Simulation summary

Q: What does DFT-r2SCAN give for CaZn3In in I4mm, #107 ((100) biaxial strain, ε = -2%)?
A: The lattice strain Δd/d0 of the (100) planes is 2.420 %.

Task: estimate the DFT-HSE06 result for β-cristobalite SiO2 in I-42d (-2.4% biaxial strain in the (100) plane) (remark: doubtful: two programs disagree under PBEsol).
Answer: lattice strain Δd/d0 of the (100) planes -0.613 %

Task: estimate the DFT-HSE06 result for N-Nb2O5 in C2/m, #12 ((100) biaxial strain, ε = +3%).
Answer: lattice strain Δd/d0 of the (100) planes -2.803 %

Task: estimate the DFT-PBEsol result for Co2PtNi in Amm2 (-1.5% biaxial strain in the (100) plane) (remark: doubtful).
Answer: lattice strain Δd/d0 of the (100) planes 1.073 %

Q: What does DFT-r2SCAN give for Cd2Hg3S2Se3 in Cm, #8 ((100) biaxial strain, ε = -3.6%)?
A: The lattice strain Δd/d0 of the (100) planes is 4.209 %.

Task: estimate the DFT-r2SCAN result for V6Ga2C in I4/mmm, #139 ((100) biaxial strain, ε = +1.5%) (remark: doubtful: the cells may differ in a second way, such as a distortion that only some of them made, so their differences needn't come from the stated change).
Answer: lattice strain Δd/d0 of the (100) planes -2.604 %

Task: estimate the DFT-r2SCAN result for Ni3PdPt4Pb4 in I4mm, #107 ((100) biaxial strain, ε = -1.5%).
Answer: lattice strain Δd/d0 of the (100) planes 2.326 %